{"formula": "amorphous HfO2 with 6.7×10¹⁴ OH/cm²", "case": "reaction [C4H10O3P]H* + Hf(NEtMe)4 → [C4H10O3P]Hf(NEtMe)3* + HNEtMe (Hf(NEtMe)4 = tetrakis(ethylmethylamido)hafnium) at a full inhibitor layer of butylphosphonic acid (bound by BuPO3H2 + OH* → PC4H10O3* + H2O; 3.3 per nm²), cell footprint 1.19 nm²", "xc": "r²SCAN+rVV10", "remark": "not checked against measurements; from a constrained structure, not a true saddle; one patch of a glass that a learned potential made", "transition-state energy (relative to the separated reactants) [eV]": -0.28, "activation barrier (from the adsorbed state) [eV]": 0.51}